Computed values

At the WC level, a Se atom occupying a Cl lattice site (site 2 of 3) in triclinic RbCl3 [P-1, #2] (1 in 18) shows a net spin moment of the cell of 1 μB and a largest spin moment on one atom of 0.700 μB. According to r2SCAN meta-GGA, Cl substituting for Se (site 1 of 2) in MgAg2SiSSe3 [Cm] (1 in 12) has a net spin moment of the cell of 1 μB and a largest spin moment on one atom of 0.257 μB. According to DFT (PBEsol), a N atom occupying an O lattice site (3-fold site) in rhombohedral SrMgS2O8 [R-3, #148] (1 in 24) has a net spin moment of the cell of 1 μB and a largest spin moment on one atom of 0.494 μB. At the r2SCAN meta-GGA level, Sb substituting for Se in SrSeO3 [Pnma] (25% Sb) (remark: doubtful) shows a net spin moment of the cell of 0.200 μB and a largest spin moment on one atom of 0.039 μB. According to DFT (PBEsol), a Cd atom occupying an Al lattice site (site 1 of 2) in defect chalcopyrite HgAl2S4 (1 in 10) has a net spin moment of the cell of 0.982 μB and a largest spin moment on one atom of 0.091 μB. At the r2SCAN meta-GGA level, a Hf atom occupying a Cd lattice site in tetragonal copper cadmium germanium selenide (1 in 4) (remark: doubtful: the moment doesn't fit the electron count, so bands are partly filled on this k-mesh) shows a net spin moment of the cell of 0.727 μB and a largest spin moment on one atom of 0.098 μB. At the r2SCAN meta-GGA level, H substituting for O (next to 1 Hf and 2 Zr) in HfZr2TiO8 [C2/m] (1 in 24) shows a net spin moment of the cell of 1 μB and a largest spin moment on one atom of 0.697 μB. At the PBEsol+D3(BJ) level, a neutral missing H atom in hexagonal LaH3O3 (28-atom cell) shows a net spin moment of the cell of 1 μB and a largest spin moment on one atom of 0.801 μB. At the DFT (PBEsol) level, Sb substituting for Si in BaZn2Si2O7 [Cmcm] (1 in 4) shows a net spin moment of the cell of 1 μB and a largest spin moment on one atom of 0.208 μB. According to r2SCAN meta-GGA, an Ag atom occupying a Si lattice site in beta-trisilicon tetranitride (1 in 18) has a net spin moment of the cell of 3 μB and a largest spin moment on one atom of 0.626 μB. At the HISS level, Ti substituting for V (9-fold site) in MgV4O10 [Amm2] (1 in 12) shows a net spin moment of the cell of 5 μB and a largest spin moment on one atom of 0.771 μB. At the r2SCAN meta-GGA level, a Na atom occupying a Sr lattice site in orthorhombic BaSrSnO4 [Cmcm, #63] (1 in 6) shows a net spin moment of the cell of 1 μB and a largest spin moment on one atom of 0.086 μB. According to r²SCAN+D3(BJ)-ATM, a Lu atom occupying a Ca lattice site in hexagonal Na3Ca3AlSb4 [P63mc, #186] (1 in 12) (remark: doubtful) has a net spin moment of the cell of 0.500 μB and a largest spin moment on one atom of 0.105 μB. At the vdW-DF-C09 level, a neutral Ga antisite on the P site (next to 4 Al) in orthorhombic In2GaAl4P7 [Imm2, #44] (28-atom cell) (remark: doubtful: the moment doesn't fit the electron count, so bands are partly filled on this k-mesh) shows a net spin moment of the cell of 1.523 μB and a largest spin moment on one atom of 0.433 μB. At the DFT (PBEsol) level, a N atom occupying an O lattice site (next to 2 H) in monoclinic H2FePO5 [C2/c, #15] (10% N) (remark: not the ground state) shows a net spin moment of the cell of 8.957 μB and a largest spin moment on one atom of 3.537 μB. At the HSE06 hybrid DFT level, neutral H in an interstitial position in monoclinic MnS2 (manganese disulphide) [Pm, #6] (24-atom cell) shows a net spin moment of the cell of 1 μB and a largest spin moment on one atom of 3.334 μB.